{"formula": "CuNCO", "sg": "Pm", "xc": "rev-vdW-DF2", "longitudinal speed of sound in a polycrystal [km/s]": 3.757, "transverse speed of sound in a polycrystal [km/s]": 1.949, "elastic Debye temperature [K]": 289.4}